Simulation summary

According to HISS, V_O with added N near the a-HfO2/a-In2O3 interface (in the amorphous HfO2, 5.4 Å away from interface 1) (remark: one site in one model; one charge is only metastable; includes a wider rearrangement of the stack; the same calculation in HSE06 missed its lab check) has an ε(+1/0) − E_VBM, a-In2O3 of 3.00 eV.